Crystal	Space group	Functional	Result
LiNbO3-type ZnTiO3	R3c	r2SCAN	fraction of the phonon thermal conductivity carried by interband tunneling at 300 K (r2SCAN BTE) 11 %; anisotropy factor κ_lat(max)/κ_lat(min) at T = 300 K from the BTE with the r2SCAN meta-GGA 1.10; lowest principal lattice thermal conductivity at 300 K from the phonon Boltzmann equation with r2SCAN force constants 5.15 W/m-K; mean relative phonon linewidth at 300 K (BTE, r2SCAN) 3.4 %; κ_L along the highest-κ direction at 300 K (r2SCAN, BTE) 5.64 W/m-K; thermal-conductivity-weighted median phonon mean free path at 300 K from r2SCAN BTE calculations 34.1 nm
Ho2O8PV	I-4m2, #119	Boltzmann equation in r²SCAN	fraction of the phonon thermal conductivity carried by interband tunneling at 300 K (r2SCAN BTE) 3 %; avg. lattice thermal conductivity (LTC) at 300 K with the r2SCAN meta-GGA 8 W/m-K; anisotropy factor κ_lat(max)/κ_lat(min) at T = 300 K from the BTE with the r2SCAN meta-GGA 1.28; lowest principal lattice thermal conductivity at 300 K from the phonon Boltzmann equation with r2SCAN force constants 7.32 W/m-K; mean relative phonon linewidth at 300 K (r2SCAN) 1.6 %
yavapaiite-type BaGeO8P2	-	Boltzmann equation in r²SCAN	fraction of the phonon thermal conductivity carried by interband tunneling at 300 K (r2SCAN BTE) 7 %; avg. lattice thermal conductivity (LTC) at 300 K with the r2SCAN meta-GGA 3.47 W/m-K; anisotropy factor κ_lat(max)/κ_lat(min) at T = 300 K from the BTE with the r2SCAN meta-GGA 2.32; lowest principal lattice thermal conductivity at 300 K from the phonon Boltzmann equation with r2SCAN force constants 2.22 W/m-K; mean relative phonon linewidth at 300 K (BTE, r2SCAN) 2.2 %